When monoclinic Ba2SO5 (C2) is calculated with HSE06, the mean distance from O to its nearest neighbour is 1.497 Å and the mean distance from S to its nearest neighbour is 1.583 Å.